Computed values

Task: estimate the MACE-MPA-0 (machine-learned potential) result for cubic ScAgLiAl (F-43m).
Answer: bulk modulus 70 GPa

Q: What does rev-vdW-DF2 give for trigonal NaGaSSe (P3m1)?
A: The density of states within about 0.2 eV of the Fermi level is 1.057 states/eV per atom and the mean Fermi velocity is 2.250 10⁵ m/s.

Q: What does DFT-LDA give for cubic TiTaFeCo (F-43m) ((001)-plane biaxial strain: -3%)?
A: The magnetic moment is 0.10 μB/atom.

Q: What does DFT (PBEsol) give for orthorhombic Li₂AuTaSe₂S₂ (Fmm2) (at the lattice parameters of Li₂AgTaSe₂S₂)?
A: The hole mass (harmonic mean over directions) is 0.975 m_e.

Q: What does DFT (PBEsol) give for monoclinic ordered Zn₂Si₀.₅Ge₀.₅O₄ (C2/m)?
A: The median energy of the optical transitions is 9.686 eV.

Q: What does DFT (PBEsol) give for Mn2CuPd6 (Fmmm)?
A: The magnetic moment is 1.00 μB/atom.

Task: estimate the DFT (r2SCAN) result for trigonal Na₂TeF₆ (P-31c).
Answer: volume 14.7 Å³/atom

Task: estimate the hybrid DFT (HSE06) result for GaTaO4 (Cmmm).
Answer: formation energy -2.51 eV/atom